Simulation summary

When Tl2TiO3 (space group Pnma) is calculated with r2SCAN meta-GGA, the average Bader charge of Tl is 0.69 e, the average Bader charge of Ti is 2.26 e and the average Bader charge of O is -1.21 e.
When Sn5Ge3Br16 (space group Cm) is calculated with r2SCAN+rVV10, the average Bader charge of Sn is 1.18 e, the average Bader charge of Ge is 1.00 e and the average Bader charge of Br is -0.56 e.
When PbMgCdO4 (space group Imma) is calculated with r2SCAN meta-GGA, the average Bader charge of Pb is 2.08 e, the average Bader charge of Mg is 1.76 e, the average Bader charge of Cd is 1.27 e and the average Bader charge of O is -1.28 e.
We ran r2SCAN+U on K8Li3Cr4O16 (space group P1) and found that its average Bader charge of K is 0.86 e, its average Bader charge of Li is 0.89 e, its average Bader charge of Cr is 2.08 e and its average Bader charge of O is -1.12 e.
When Ho3(SeO3)4F (space group P63mc) is calculated with r2SCAN meta-GGA, the average Bader charge of Ho is 2.32 e, the average Bader charge of Se is 2.09 e, the average Bader charge of O is -1.21 e and the average Bader charge of F is -0.82 e.
When Cr3W(PO4)6 (space group P1) is calculated with r2SCAN+U, the average Bader charge of Cr is 2.23 e, the average Bader charge of W is 3.35 e, the average Bader charge of P is 3.91 e and the average Bader charge of O is -1.40 e.
We ran r2SCAN+rVV10 on C12H11N3 (space group P21) and found that its average Bader charge of C is 0.03 e, its average Bader charge of H is 0.10 e and its average Bader charge of N is -0.48 e.
When Pt2In2Ga (space group Immm) is calculated with r2SCAN meta-GGA, the average Bader charge of Pt is -1.08 e, the average Bader charge of In is 0.77 e and the average Bader charge of Ga is 0.63 e.
We ran r2SCAN meta-GGA on MgPd2Ga2 (space group C2/c) and found that its average Bader charge of Mg is 1.60 e, its average Bader charge of Pd is -1.07 e and its average Bader charge of Ga is 0.27 e.
When Bi3AlSe6 (space group Cmc21) is calculated with r2SCAN+rVV10, the average Bader charge of Bi is 1.22 e, the average Bader charge of Al is 2.21 e and the average Bader charge of Se is -0.98 e.
We ran r2SCAN meta-GGA on Mg2Pd4AuSb (space group R-3m) and found that its average Bader charge of Mg is 1.62 e, its average Bader charge of Pd is -0.71 e, its average Bader charge of Au is -0.63 e and its average Bader charge of Sb is 0.24 e.
We ran r2SCAN meta-GGA on Ce2UTaN6 (space group P21/c) and found that its average Bader charge of Ce is 2.05 e, its average Bader charge of U is 2.52 e, its average Bader charge of Ta is 2.64 e and its average Bader charge of N is -1.54 e.
We ran r2SCAN meta-GGA on DyFe6Sn6 (space group Cmcm) and found that its average Bader charge of Dy is 1.42 e, its average Bader charge of Fe is 0.01 e and its average Bader charge of Sn is -0.25 e.
When ScAg2In (space group Fm-3m) is calculated with r2SCAN meta-GGA, the average Bader charge of Sc is 1.54 e, the average Bader charge of Ag is -0.77 e and the average Bader charge of In is 0.00 e.
When Ba2Pd6CuSi (space group C2/m) is calculated with r2SCAN meta-GGA, the average Bader charge of Ba is 1.30 e, the average Bader charge of Pd is -0.56 e, the average Bader charge of Cu is -0.08 e and the average Bader charge of Si is 0.82 e.
We ran r2SCAN+rVV10 on CdSnAsP (space group Cc) and found that its average Bader charge of Cd is 0.60 e, its average Bader charge of Sn is 0.95 e, its average Bader charge of As is -0.71 e and its average Bader charge of P is -0.84 e.